formula	space group	case	method	theoretical electronic band gap [eV]
orthorhombic Au$_{2}$Sn$_{2}$Sb	Cmc2$_{1}$, no. 36	(010) facet, 18.8 Å slab	GGA-PBEsol	0.00
Ag6Al	-	(101) film, about 9 Å thick ({771} on the underlying cubic axes), with Au for the outermost Ag	HISS	0.00
triclinic Cd$_{2}$Hg$_{4}$Se$_{3}$S$_{3}$	P1, no. 1	-	B1WC	0.59
V$_{2}$MoMn	-	(110)-oriented slab, ca. 8 Å thick	HSE	0.00